Computed values

1. CuBe3S4 [Pmm2]: derived from the RPA on formation and cohesion (on PBEsol's orbitals) ΔEf per S atom (RPA) -1.93 eV
2. BeAl2S4 [I-42m]: derived from the RPA on formation and cohesion (on PBEsol's orbitals) ΔEf per S atom (RPA) -2.30 eV
3. Cu2SeS3 [Pm]: derived from the RPA on formation and cohesion (on PBEsol's orbitals) ΔEf per S atom (RPA) -0.29 eV
4. CuCd2InS4 [I-42m]: derived from the RPA on formation and cohesion (on PBEsol's orbitals) ΔEf per S atom (RPA) -1.36 eV